DFT results

Task: estimate the DFT-PBEsol result for a hexagonal Zr₃O(101̄3) slab in P6₂22, no. 180.
Answer: surface energy γ 1.87 J/m^2

Task: estimate the r2SCAN+U result for monoclinic La₂CuNiO₅ in P2/c, no. 13.
Answer: ρ 6.80 g/cm^3 and decomposition energy (negative if stable) 71 meV per atom

Task: estimate the r2SCAN+DMFT at 300 K with a fixed double counting result for Zr9CoPd8CuPb9 in I-4m2 (double counting: fixed, bands: r2scan, kelvin: 300).
Answer: magnetic-ion PDOS normalized to the total DOS at the poorer DMFT gap edge (0 when the gap is absent or determined by a wide band) 0.00 %

Task: estimate the r2SCAN+rVV10 result for rhombohedral WOI₂ in R3̄, no. 148.
Answer: average volume per atom 28.3 A^3/atom

Q: What does r2SCAN+U give for trigonal Fe₂TcO₅ in P3̄c1, no. 165?
A: The max. atomic moment is 3.94 Bohr magnetons and the magnetisation μ0M is 0.00 T.

Task: estimate the DFT-r2SCAN result for triclinic NbAuSn₂ in P1, no. 1.
Answer: ρ 9.85 g/cm^3, decomposition energy (negative if stable) 73 meV per atom, E_coh 4.17 eV atom⁻¹ and DOS(EF) 0.43 per eV per atom

Task: estimate the DFT-r2SCAN result for Heusler ScPt₂In.
Answer: compression modulus 158 GPa

Task: estimate the AMSET (on r2SCAN's bands) result for rhombohedral LiInSe₂ in R3̄m, no. 166.
Answer: μn in the cell 48.5 cm² V⁻¹ s⁻¹ and μp in the cell 13.4 cm² V⁻¹ s⁻¹

Q: What does DFT-r2SCAN give for a trigonal Mg₂ZnP₂(011̄2) slab in P3m1, no. 156?
A: The surface energy γ is 0.73 J/m^2.

Task: estimate the DFT-r2SCAN result for a hexagonal Mn₂Fe₃Ge(213̄0) slab in P6₃/mmc, no. 194.
Answer: surface energy γ 1.75 J/m^2

Task: estimate the DFT-r2SCAN result for Rb4AgAu3 in Im-3m.
Answer: ρ 6.14 g/cm^3, decomposition energy (negative if stable) 66 meV per atom, E_coh 2.20 eV atom⁻¹ and DOS(EF) 0.01 per eV per atom

Q: What does DFT-r2SCAN give for monoclinic HoMnFeCP in C2/m, no. 12 (remark: 4f moments left out)?
A: The max. atomic moment is 2.31 Bohr magnetons, the magnetisation μ0M is 0.00 T, the unsigned degree of spin polarisation at EF is 0.00 % and the energy of the lowest non-ferromagnetic order relative to the ferromagnetic state is -15 meV per magnetic atom.

Q: What does DFT-r2SCAN give for monoclinic Bi₂O₃(SeO₄) in P2₁, no. 4?
A: The shear modulus μ is 26 GPa and the Young's modulus of elasticity is 66 GPa.

Q: What does DFT-r2SCAN give for monoclinic Tl₂Hg₃Cd₅Te₉ in Cm, no. 8?
A: The optical dielectric constant calculated with r2SCAN is 10.49.

Q: What does optB86b-vdW give for Cu3RuS8 in R-3?
A: The calculated E_gap is 0.00 eV.

Task: estimate the r2SCAN+rVV10 result for rhombohedral Bi₂PoTeSe in R3̄m, no. 166.
Answer: ρ 8.25 g/cm^3, decomposition energy (negative if stable) -2 meV per atom and E_coh 2.86 eV atom⁻¹

Task: estimate the DFT-r2SCAN result for hexagonal W₂Ni₃B in P6₃/mmc, no. 194 (remark: the magnetic order is undecided).
Answer: max. atomic moment 0.41 Bohr magnetons, magnetisation μ0M 0.26 T, unsigned degree of spin polarisation at EF 11 % and energy of the lowest non-ferromagnetic order relative to the ferromagnetic state 3 meV per magnetic atom

Task: estimate the r2SCAN+rVV10 result for AgBi2SbO6 in Pbcn.
Answer: E_form -1.32 eV atom⁻¹

Q: What does r2SCAN+U give for monoclinic Mn₂GeWO₆ in P2₁/c, no. 14?
A: The compression modulus is 214 GPa.

Q: What does DFT-r2SCAN give for triclinic AgOF in P1̄, no. 2?
A: The total magnetic moment per atom is 0.00 Bohr magnetons per atom.

Q: What does DFT-r2SCAN give for In2Ti2O7 in C2/m?
A: The ρ is 4.82 g/cm^3, the decomposition energy (negative if stable) is 33 meV per atom and the E_coh is 5.72 eV atom⁻¹.

Task: estimate the DFT-r2SCAN result for Cs4SnGe8 in P1.
Answer: total magnetic moment per atom 0.00 Bohr magnetons per atom

Task: estimate the r2SCAN+rVV10 result for hexagonal Nb₄P₃N in P6̄m2, no. 187.
Answer: E_form -1.11 eV atom⁻¹

Task: estimate the DFT-HSE06 result for monoclinic AgCuZr₂N₂S₂ in Pm, no. 6.
Answer: calculated E_gap 2.19 eV